First-principles data

V_O–2F complex near the interface of a-HfO2 on a-In2O3, in the amorphous HfO2, 2.0 Å away from interface 1
functional: HISS
remark: one site in one model; shallow levels aren't counted
stable charge with the Fermi level at the VBM of amorphous In2O3: 1 e
stable charge with the Fermi level at the CBM of amorphous In2O3: 0.00 e